Within rev-vdW-DF2, sulfur in-diffusion at Rh(111) (1.8 S atoms/nm², from its most stable site on the surface to that up to 2.15 Å deep) (remark: not checked against measurements; the saddle leads to a state with a displaced host atom) is found to have an overall energy barrier without zero-point correction of 2.65 eV, a ZPE(TS) − ZPE(IS) of 0 eV and a ν$_0$(300 °C) of 3.9e+12 s⁻¹.
(Al, F)-codoped Pbcn HfO$_2$ with 3.12% of the cations replaced by Al and 1.56% of the anions by F (stress-free, one quasi-random Hf31AlO63F cell) was studied in r2SCAN+rVV10, where its effective coordination number of F equals 2.8 and its average first-shell bond length of F equals 2.204 Å.
Within r2SCAN, Cl substituting for Si at the coincidence interface of tetragonal WSi2(110) with Si-terminated 3C-SiC(111) (substituting on the most open Si site, one solute atom per 0.71 nm², matched at 4:9 surface cells, rotated by 0.2°, SiC strained by -1.7% and -2.5%) (remark: not checked against measurements; an idealized interface, with no sites tried inside the SiC) is found to have a segregation energy from substitutional solution in the WSi$_2$ bulk (negative when the solute is bound) of -3.62 eV.
Within ωB97M-V/SMD//B3LYP-D4, aqueous Sn(OH)3-NHSn(OH)3 (before any attack on the bond shown by the dash) is found to have a Sn(central)–N(leaving) Wiberg index of 0.80, a partial charge on the central Sn from IAO population analysis of 1.98 e, a leaving N atom charge (IAO) of -1.17 e, a HOMO level of -10.188 eV and an E$_{LUMO}$ (possibly a diffuse state) of -0.367 eV.
polar orthorhombic (Pca21) ZrO2 with Y on 6.25% of the cation sites and compensating vacancies on 1.56% of the O sites (clamped to the polar phase's (001) plane at +3% biaxial strain, in its own lowest orientation, one quasi-random Zr30Y2O63 cell) was studied in r2SCAN+rVV10 (remark: not checked against measurements), where its min(a$_{pc}$, b$_{pc}$, c$_{pc}$) equals 4.986 Å, its pseudocubic lattice parameter b$_{pc}$, with a$_{pc}$ ≤ b$_{pc}$ ≤ c$_{pc}$ equals 5.229 Å and its longest pseudocubic lattice parameter equals 5.439 Å.
W-site Ag at the energy barrier top for 1/2[11-1] shear on (112) in W (Im-3m) was studied in RPBE on r2SCAN geometries (remark: not checked against measurements; the reference site may not be converged), where its ΔE$_{seg}$ (site adjacent to the fault plane, nearest position, negative = segregation favored) equals -1.087 eV.
MoO2Cl2 adsorbed on a full inhibitor layer of butylamine (bound by BuNH2 → C4H11N*; 1.7 per nm²), less one molecule per cell, on amorphous Si3N4 with 4.3 NH2 and 4.3 NH per nm² (1.16 nm² cell) was studied in transition-state theory on r2SCAN+rVV10 (remark: not checked against measurements; one patch of a glass that a learned potential made; the slab has a lower form; with estimated vibrations), where its E$_a$(molecular desorption, 400 °C) in the Arrhenius rate law equals 1.54 eV, its log10 of the prefactor of molecular desorption in s⁻¹ at 400 °C equals 17.3, its log10 of the molecular desorption rate constant in s⁻¹ at 250 °C equals 2.4, its log10 of the molecular desorption rate constant in s⁻¹ at 400 °C equals 5.7 and its log10 of the molecular desorption rate constant in s⁻¹ at 550 °C equals 7.8.
Within r2SCAN + a Boltzmann size-effect model, L12 Al3Zr (Pm-3m) ((111) top surface, current in that plane and perpendicular to [10-1], single crystal with fully diffuse surfaces) (remark: not checked against measurements; its bulk resistivity comes from a calculation that missed its lab check) is found to have a resistivity at 295 K for a film thickness of 5 nm of 18.2 μΩ·cm, a resistivity at 295 K for a film thickness of 10 nm of 14.1 μΩ·cm and a resistivity at 295 K for a film thickness of 20 nm of 11.9 μΩ·cm.
La interstitial in hydrogenated amorphous silicon nitride (a-SiN:H, 20 at.% H) (charge +3, Fermi level at mid-gap, mean over cells' lowest sites) was studied in HSE06 on r2SCAN geometries (remark: not checked against measurements; the glass is a bond-switching model; the guest binds to a flaw of the glass in some cells), where its solution energy relative to a free lanthanum atom equals -4.69 eV.
Within ωB97X-D3(BJ), gaseous Ga(O2CH)3⁻ (doublet, rearranged, anion of: tris(formato)gallium) is found to have a Hirshfeld charge on Ga of 0.42 e and a Hirshfeld N$_α$ − N$_β$ for the Ga atom of 0.72.
Within optB88-vdW//r2SCAN+rVV10, the reaction Ru(tmm)(CO)3 → Ru(tmm)(CO)3* (between the inhibitors; Ru(tmm)(CO)3 = tricarbonyl(trimethylenemethane)ruthenium) at a full inhibitor layer of bis(dimethylamino)dimethylsilane (bound by SiMe2(NMe2)2 → SiC6H17N2* + ½ H2; 2.0 per nm²) on clean (110) facet of Mo (1.54 nm² cell) (remark: not checked against measurements; the inhibitors move aside, over an unknown barrier; the top may be a constrained point on the way into the layer) is found to have a TS energy relative to separated reactants of -0.35 eV and a barrier height measured from the adsorbed state of 0.24 eV.
A substitutional C impurity at the As site in cubic BAs (charge -1, no free-carrier scattering, 1e20 defects/cm³) was studied in PBEsol (partly with r2SCAN force constants) + T-matrix and Boltzmann transport (remark: the same calculation in r2SCAN missed its lab check on dopants that give free carriers; from a small supercell, whose images affect the defect strongly), where its lattice thermal conductivity at room temperature with defect scattering from the mass difference only equals 223 W/m·K and its κ$_L$ (300 K, defect IFC perturbation only) equals 346 W/m·K.
Within harmonic transition-state theory on r2SCAN+rVV10//rev-vdW-DF2, the reaction Ru(C2H4)Cp(CO)2* → RuCp(CO)2* + C2H4* on Ru(10-11) (remark: the same calculation in rev-vdW-DF2 missed its lab check on barriers; a ligand is bound by another atom than usual; DFT didn't follow the whole path) is found to have a log10(k$_f$/s⁻¹) at 200 °C of 7.5, a log10(k$_f$/s⁻¹) at 300 °C of 8.4 and a log10(k$_f$/s⁻¹) at 400 °C of 9.0.
Within HSE06, non-crystalline In-Ga-Zn oxide with In, Ga and Zn in a 2:1:3 molar ratio (remark: a learned potential made the glass) is found to have an In weight in the lowest unoccupied state of 23 %, a Ga weight in the lowest unoccupied state of 6 %, a Zn weight in the lowest unoccupied state of 22 % and an O weight in the lowest unoccupied state of 49 %.
Within PBE0-D3(BJ)//ωB97X-D3(BJ), the reaction In(NH$_3$)(g) → In(g) + NH$_3$(g) (remark: not checked against measurements) is found to have a bond dissociation energy D_0 of 0.30 eV.
Zn and Hf co-doped wurtzite GaN (8.33% and 8.33% of cation sites, respectively) ((0001) film at 0% biaxial strain, one quasi-random Ga40Zn4Hf4N48 cell) was studied in r2SCAN+rVV10 (remark: not checked against measurements), where its static k value perpendicular to the c-axis at fixed strain equals 10.12 and its static relative permittivity ε$_r$ along c at constant strain equals 12.41.
Within ωB97M(2)//PBE0-D3(BJ), the gas-phase reaction [AlMe2(NH2)]2 → 2 AlMe2(NH2) (remark: not checked against measurements) is found to have a heat of dissociation at 298 K of 231.4 kJ/mol.
Within r2SCAN on r2SCAN+rVV10 geometries, 2H-MoSe2 (P63/mmc) with P on 1.56% of the Se sites (5.0×10²⁰ cm⁻³) (bulk layered crystal, periodic array of neutral dopants, at the undoped r2SCAN+rVV10 lattice, no spin-orbit coupling) (remark: the same calculation in HSE06 missed its lab check) is found to have a rigid-band optical mass of the undoped host at the same hole density of 0.997 m₀ and a rigid-band unscreened plasma energy of the pristine host at equal hole density of 0.835 eV.
Within r2SCAN+rVV10, NMe3 adsorbed on Co(0001), with a full layer of H in fcc hollows (coverage 1.19 per nm², intact) (remark: at best metastable, as a reacted form is lower in r2SCAN+rVV10) is found to have a shortest non-bonded adsorbate N to surface Co distance of 3.05 Å.
the surface reaction CpH_ads → Cp_ads + H_ads on Al$_3$Ti(110) with Al termination was studied in harmonic transition-state theory on optB88-vdW//rev-vdW-DF2 (remark: the same calculation in rev-vdW-DF2 missed its lab check on barriers; a lower minimum than the products' lies just after the saddle), where its log10(k$_{rev}$/s⁻¹) at 300 °C, per site at unit coverages equals 5.5.
GaN:Be,Sn (16.7 and 16.7 cat%, respectively), layered hexagonal structure with the layers fixed flat (stress-free, one quasi-random Ga32Be8Sn8N48 cell) was studied in HSE06 on r2SCAN+rVV10 geometries (remark: not checked against measurements), where its VBM position with the wurtzite VBM as zero, anion-aligned equals 0.74 eV and its lowest unoccupied level relative to that of the wurtzite phase, aligned at the anions equals -0.01 eV.
An O atom (neighbours Zn at 2.00 Å (which has 4 O), In at 2.17 Å (5 O), In at 2.27 Å (5 O), In at 2.28 Å (5 O); 2.82 Å from the defect) at an O vacancy (charge +2; the missing O was bonded to 1 In, 1 Ga and 2 Zn; nearest metals Zn at 1.8 Å, In at 2.3 Å, Zn at 2.5 Å, Zn at 3.0 Å and Ga at 3.1 Å) in amorphous multicomponent oxide with In, Ga and Zn cations in a mole ratio of 1:1:2 was studied in HSE06 on r2SCAN geometries (remark: such values missed their lab check; a learned potential made the glass; includes a lasting rearrangement of the glass), where its NQCC C_Q for ¹⁷O equals -3.04 MHz and its asymmetry η$_Q$ of the quadrupole coupling tensor equals 0.74.
the elementary step CHCHCHC* → CHCHC* + CH* on CoSi(100) with mixed Co/Si termination was studied in rev-vdW-DF2 (remark: not checked against measurements), where its reaction energy at infinite separation of the adsorbed species equals 0.61 eV.
the gas-phase electron–BHBr$_2$ collision process yielding the BHBr⁺ fragment ion, a neutral Br atom and 2 free electrons was studied in ωB97M-V//ωB97X-D3(BJ) (remark: not checked against measurements), where its 0 K thermochemical threshold energy equals 11.75 eV.